Simulation summary

Be on Ga's site at the perfect screw dislocation in GaP [F-43m] (Burgers vector 1/2⟨110⟩, line along ⟨110⟩, core structure: glide set, reconstructed with a double period, one defect per 15.4 Å of line) was studied in DFT-r2SCAN, where its distance from Be to its nearest atom (in the bulk, charge -1) equals 2.21 Å and its Löwdin charge of Be (in the bulk, charge -1) equals 1.38 e.